Simulation summary

crystal & case & theory & remark & core-level O 1s binding-energy shift (relative to its element's mean in the defect-free film) [eV] \\
\hline
a-InGaZnO$_{4}$ (cooling rate 3 K/ps) & O atom (of a hydroxyl; neighbours Ga at 2.03 Å (which has 5 O), In at 2.26 Å (6 O), Zn at 2.38 Å (5 O); H at 0.968 Å; 0.97 Å from the defect) at interstitial H (charge +1; as a hydroxyl; nearest metals Ga at 2.5 Å, Zn at 2.7 Å, Zn at 2.7 Å, In at 2.8 Å and Zn at 2.8 Å) & r2SCAN ΔSCF & a learned potential made the glass; without the cell's charged background, about 0.2 eV higher per unit of positive charge & 1.50 \\